Calculated properties

| Crystal | Symmetry | Theory | Formation energy per atom [eV atom⁻¹] |
|---|---|---|---|
| Sr3Fe2O4F2 | #139 | GGA-PBEsol | -2.5 |
| Ge5SiC4 | #160 | r2SCAN+rVV10 | 0.6 |